TiN/Ga0.67Sc0.33N/TiN stack in short circuit ((0001)-oriented wurtzite film, N-terminated (111) electrodes), 8 cation planes thick, ordered alloy with zigzag chains of the rarer cation, rock-salt TiN strained to fit the film, abrupt single-domain model
functional: PBEsol with a finer k-mesh on r2SCAN+rVV10 geometries
remark: the same calculation in HSE06 missed its lab check
electron barrier (interface that the polarization points away from): 2.49 eV
electron barrier (interface that the polarization points toward): 1.93 eV
hole barrier (interface that the polarization points away from): 0.51 eV
hole barrier (interface that the polarization points toward): 1.08 eV

TiN/Al0.67Sc0.33N/TiN stack in short circuit ((0001)-oriented wurtzite film, Ti-terminated (111) electrodes), 10 cation planes thick, ordered alloy with zigzag chains of the rarer cation, rock-salt TiN strained to fit the film, abrupt single-domain model
functional: PBEsol with a finer k-mesh on r2SCAN+rVV10 geometries
remark: the same calculation in HSE06 missed its lab check; the electrode is strained by up to 5.6%
electron barrier (interface that the polarization points away from): 0.51 eV
electron barrier (interface that the polarization points toward): 1.51 eV
hole barrier (interface that the polarization points away from): 2.38 eV
hole barrier (interface that the polarization points toward): 1.39 eV

shorted MIM capacitor with a wurtzite AlN(0001) dielectric and W(110) electrodes, 8 cation planes thick, bcc W strained to fit the film, abrupt single-domain model
functional: PBEsol on r2SCAN+rVV10 geometries
remark: the same calculation in HSE06 missed its lab check
electron barrier (interface that the polarization points away from): 1.67 eV
electron barrier (interface that the polarization points toward): 2.49 eV
hole barrier (interface that the polarization points away from): 2.57 eV
hole barrier (interface that the polarization points toward): 1.76 eV

t-BaTiO3(001) (space group P4mm) between Ir-terminated IrAl(001) electrodes in short circuit, 17 cation planes thick, ending in BaO, CsCl-type IrAl strained to fit the film, abrupt single-domain model
functional: PBEsol on r2SCAN+rVV10 geometries
remark: the same calculation in HSE06 missed its lab check; the electrode is strained by up to 6.2%; carriers spilled into the film in r2SCAN+rVV10, so barriers and fields reflect a pinned band edge, not the interface
electron barrier (interface that the polarization points away from): -0.32 eV
electron barrier (interface that the polarization points toward): 0.54 eV
hole barrier (interface that the polarization points away from): 2.16 eV
hole barrier (interface that the polarization points toward): 1.31 eV

short-circuited W(110)/Hf0.5Zr0.5O2(001)/W(110) capacitor with a polar Pca2_1 film, 8 cation planes thick, ordered alloy, bcc W strained to fit the film, abrupt single-domain model, polarization counted from cubic fluorite, with 1/6 O added for each outermost cation at its top interface, polarized toward the top interface
functional: LDA on r2SCAN+rVV10 geometries
remark: the same calculation in HSE06 missed its lab check
electron barrier (interface that the polarization points away from): 1.31 eV
electron barrier (interface that the polarization points toward): 1.55 eV
hole barrier (interface that the polarization points away from): 2.68 eV
hole barrier (interface that the polarization points toward): 2.45 eV

a shorted capacitor of polar (Pca21) Hf0.5Zr0.5O2 (001) between Ti-ended TiN(111) electrodes, 8 cation planes thick, ordered alloy, rock-salt TiN strained to fit the film, abrupt single-domain model, polarization counted from cubic fluorite, with 1/2 O added for each outermost cation at its top interface, polarized away from the top interface
functional: spin-polarized r2SCAN+rVV10 on geometries relaxed without spin
remark: the same calculation in HSE06 missed its lab check; the film became distorted at an interface
electron barrier (interface that the polarization points away from): 0.65 eV
electron barrier (interface that the polarization points toward): 0.51 eV
hole barrier (interface that the polarization points away from): 3.94 eV
hole barrier (interface that the polarization points toward): 4.07 eV

short-circuited Mo(110)/Hf0.5Zr0.5O2(001)/Mo(110) capacitor with a polar Pca2_1 film, 8 cation planes thick, ordered alloy, bcc Mo strained to fit the film, abrupt single-domain model, polarization counted from cubic fluorite, with 1/2 O removed and 1/2 N added for each outermost cation at its top interface, polarized away from the top interface
functional: PBEsol with a finer k-mesh on r2SCAN+rVV10 geometries
remark: the same calculation in HSE06 missed its lab check
electron barrier (interface that the polarization points away from): 1.26 eV
electron barrier (interface that the polarization points toward): 1.21 eV
hole barrier (interface that the polarization points away from): 2.78 eV
hole barrier (interface that the polarization points toward): 2.83 eV

shorted MIM capacitor with W(110) electrodes and a tetragonal (P42/nmc) HfO2(100) dielectric, 8 cation planes thick, clamped to the polar phase's lattice, pseudocubic indices, fourfold axis in the plane along the polar phase's long axis, bcc W strained to fit the film, abrupt single-domain model
functional: PBEsol on r2SCAN+rVV10 geometries
remark: the same calculation in HSE06 missed its lab check
electron barrier (mean of both interfaces): 1.15 eV
hole barrier (mean of both interfaces): 3.38 eV